O loss from CH₃C(O)₂CHC(CH₃)O* to give acac* + O* on Co(0001), acac: acetylacetonate by r2SCAN+rVV10//rev-vdW-DF2 (remark: the same calculation in rev-vdW-DF2 missed its lab check) => activation barrier from the adsorbed reactant 0.18 eV
the reaction HfCl4* → HfCl3* + Cl* on Si-terminated HfSi(210) (axes b < c < a) by rev-vdW-DF2 (remark: this method missed its lab check) => activation barrier from the adsorbed reactant 0.40 eV, energy of the transition state relative to the gas-phase reactant -2.30 eV